Mg3ZnS4 [P-43m] / py-sc-fermi, on r2SCAN's energies with HSE06's band edges / log10 of the free electrons per cm³ at 300 K 1.0 / Fermi level at 300 K, below the conduction-band bottom 1.04 eV / log10 of the dissolved donor atoms per cm³ 16.8